Simulation summary

Ru (space group P63/mmc), under a constant hydrostatic pressure of 4 GPa, in tension along [2-1-10], other stresses relaxed, stress and strain counted from the hydrostatic state
functional: DFT-r2SCAN
spacing of the Ru-Ru neighbours stretched most by the load at 0% strain in tension: 2.693 angstrom
spacing of the Ru-Ru neighbours stretched most by the load at 1% strain in tension: 2.720 angstrom
spacing of the Ru-Ru neighbours stretched most by the load at 2.5% strain in tension: 2.761 angstrom
spacing of the Ru-Ru neighbours stretched most by the load at 5% strain in tension: 2.828 angstrom
spacing of the Ru-Ru neighbours stretched most by the load at 7.5% strain in tension: 2.895 angstrom
spacing of the Ru-Ru neighbours stretched most by the load at 10% strain in tension: 2.963 angstrom

cubic AlRu (space group Pm3̄m, cubic), pulled along [100] under a steady isostatic pressure of 4 GPa, otherwise free to deform, stress and strain zeroed after pressurization
functional: DFT-r2SCAN
spacing of the Ru-Ru neighbours stretched most by the load at 0% strain in tension: 2.964 angstrom
spacing of the Ru-Ru neighbours stretched most by the load at 1% strain in tension: 2.993 angstrom
spacing of the Ru-Ru neighbours stretched most by the load at 2.5% strain in tension: 3.038 angstrom
spacing of the Ru-Ru neighbours stretched most by the load at 5% strain in tension: 3.112 angstrom
spacing of the Ru-Ru neighbours stretched most by the load at 7.5% strain in tension: 3.186 angstrom
spacing of the Ru-Ru neighbours stretched most by the load at 10% strain in tension: 3.260 angstrom